First-principles data

| crystal | space group | system | method | remark | energy of formation [eV] |
|---|---|---|---|---|---|
| zinc-blende GaP | F-43m | neutral Ga vacancy, 32-atom cell, P-rich | PET-OMat-S (machine-learned potential) | - | 3.44 |
| ordered GaAs₀.₇₅P₀.₂₅ | P4̄3m | neutral As on the Ga site (As_Ga), 32-site supercell, all Δμ = 0 relative to the elemental phases | rSCAN | doubtful: it includes the strain energy of another functional's geometry | 2.61 |
| AgTcO₄ | I4₁/a | neutral Ag on the Tc site (Ag_Tc), 24-site supercell, all Δμ = 0 relative to the elemental phases | GGA-PBEsol | doubtful: it includes the strain energy of another functional's geometry | 10.12 |
| trigonal Se | - | neutral Se vacancy (V_Se), 27-site supercell, all Δμ = 0 relative to the elemental phases | PBE+D3(BJ) | doubtful | 1.31 |
| beta-Si₃N₄ | - | neutral N vacancy (V_N) (site 1 of 2), 28-atom cell, Si-rich growth conditions | SevenNet-l3i5 (machine-learned potential) | - | 3.31 |
| TiHfCN | R3m | neutral Ti vacancy, 28-atom cell, from the pure elements | GGA-PBEsol | - | 5.95 |
| zinc blende Si₀.₅Sn₀.₅ | - | neutral Si vacancy (V_Si), 32-atom cell, Sn-rich growth conditions | GGA-PBEsol | - | 2.11 |
| Al₄Zr₂C₅ | R3̄m | neutral Al vacancy (V_Al) (site 1 of 2), 44-site supercell, all Δμ = 0 relative to the elemental phases | r²SCAN | - | 5.87 |
| WMo₂S₃Se₃ | Cm | neutral Mo vacancy (V_Mo) (next to 2 S and 4 Se), 27-site supercell, all Δμ = 0 relative to the elemental phases | SevenNet-0+D3(BJ) (machine-learned potential) | - | 3.87 |
| ordered Si₀.₇₅Ge₀.₂₅O₂ | C2 | neutral Ge on the Si site (Ge_Si) (site 1 of 2), 24-site supercell, all Δμ = 0 relative to the elemental phases | PBE+D3(BJ) | - | 3.70 |
| Sc₄In₃N₇ | C2/m | neutral In on the Sc site (In_Sc) (site 1 of 2), 28-site supercell, all Δμ = 0 relative to the elemental phases | GGA-PBE | - | 4.45 |
| ordered Ge₀.₁₂₅Si₀.₈₇₅ | P4̄m2 | neutral O at an interstitial site (Oᵢ), 32-atom supercell at -3% equibiaxial strain parallel to (001), Si-rich growth conditions | GGA-PBE | doubtful | -2.33 |
| TiMoN2 | P-6m2 | neutral Mo vacancy, 36-atom cell, from the pure elements | LDA | - | 3.34 |
| ordered Hf₀.₂₅Ti₀.₇₅N | R3̄m | neutral Hf vacancy (V_Hf), 32-site supercell, all Δμ = 0 relative to the elemental phases | PET-MAD-S 1.6 (machine-learned potential) | - | 2.17 |
| Al₂CTe | R3m | neutral H at an interstitial site (Hᵢ), 64-site supercell, all Δμ = 0 relative to the elemental phases | r²SCAN | doubtful: it includes the strain energy of another functional's geometry | -0.12 |
| Ge₃C | P3m1 | neutral C on the Ge site (C_Ge) (next to 3 C), 36-atom cell, C-rich growth conditions | PET-OMAD-S (machine-learned potential) | - | 4.85 |
| HfZrO4 | I41/a | neutral Zr interstitial, 24-atom cell, from the pure elements | GGA-PBEsol | - | 2.91 |
| WV₆N₇ | R3̄ | neutral N vacancy (Vac_N) (next to 6 V), 28-site supercell, all Δμ = 0 relative to the elemental phases | PET-OMat-S (machine-learned potential) | - | 1.02 |
| rhombohedral B4C | R-3m | neutral C vacancy (2-fold site), 60-atom cell, C-rich | vdW-DF | doubtful: it includes the strain energy of another functional's geometry | -0.19 |
| GeHfO₄ | P6₃mc | neutral Ge on the Hf site (Ge_Hf), 36-site supercell, all Δμ = 0 relative to the elemental phases | r²SCAN | doubtful | 6.19 |
| Zn₂SnGeO₆ | R3 | neutral Sn vacancy (V_Sn), 40-site supercell, all Δμ = 0 relative to the elemental phases | r²SCAN+D3(BJ) | doubtful: it includes the strain energy of another functional's geometry | 10.60 |
| SrS₂ | I4/mcm | neutral S interstitial (Sᵢ), 24-atom cell, S-rich growth conditions | WC | doubtful: it includes the strain energy of another functional's geometry | 1.28 |
| half-Heusler HfPdSn | - | neutral Pd vacancy (V_Pd), 24-site supercell, all Δμ = 0 relative to the elemental phases | GGA-PBEsol | doubtful: it includes the strain energy of another functional's geometry | 2.86 |
| Ga3P2As | P-4m2 | neutral P-on-As antisite, 24-atom cell, from the pure elements | PBE+D3(BJ) | doubtful: it includes the strain energy of another functional's geometry | -0.25 |
| Hf₃Si₃P₈ | Imm2 | neutral P vacancy (V_P) (site 3 of 4), 28-site supercell, all Δμ = 0 relative to the elemental phases | LDA | - | 0.21 |
| NaBiTi₂O₆ | R3 | neutral Ti vacancy (V_Ti) (6-fold site), 30-site supercell, all Δμ = 0 relative to the elemental phases | MACE-MPA-0 (machine-learned potential) | doubtful | 12.23 |
| Na₆TlBi | R3̄m | neutral Bi vacancy (V_Bi), 32-site supercell, all Δμ = 0 relative to the elemental phases | GGA-PBE | doubtful: it includes the strain energy of another functional's geometry | 1.81 |
| Al₃P₂As | P3m1 | neutral P on the Al site (P_Al) (next to 4 P), 24-site supercell, all Δμ = 0 relative to the elemental phases | GGA-PBE | - | 2.78 |
| FeCoPtNi | P4/mmm | neutral Ni-on-Pt antisite, 32-atom cell, from the pure elements | PET-OMat-S (machine-learned potential) | - | 0.18 |
| BeMg₂S₂Se | P3m1 | neutral Be vacancy (V_Be), 24-site supercell, all Δμ = 0 relative to the elemental phases | GGA-PBE | - | 3.64 |
| ordered Cd₀.₅Zn₀.₅Se | P4̄m2 | neutral Cd vacancy (V_Cd), 32-site supercell, all Δμ = 0 relative to the elemental phases | LDA | doubtful: it includes the strain energy of another functional's geometry | 3.21 |
| SnPbGe2Se4 | Pm | neutral Ge vacancy (site 1 of 2), 32-atom cell, from the pure elements | LDA | - | 1.34 |